Simulation summary

rev-vdW-DF2 predicts that cyclo-C(CH₂CH₃)(SiI₃)CHCHCHCH/NiSi(111) (Ni/Si termination) has a minimum bond length from adsorbed-species carbon to surface silicon of 1.90 Å, a minimum bond length from adsorbed-species carbon to surface nickel of 2.15 Å, a d_max(C-C) within the adsorbate of 1.55 Å, an internal C-Si bond length of the adsorbate of 2.00 Å and a longest intra-adsorbate Si-I bond length of 2.50 Å.